Calculated properties

At the DFT-PBEsol level, tetragonal BaBiCa2P (space group P4mm) (remark: doubtful) shows a direction-averaged hole mass m_h (harmonic mean) of 0.780 m₀.
At the HSE12 level, tetragonal AgCuHgSe4Sn (space group I-4) shows a mean atomic volume of 26.4 A^3/atom.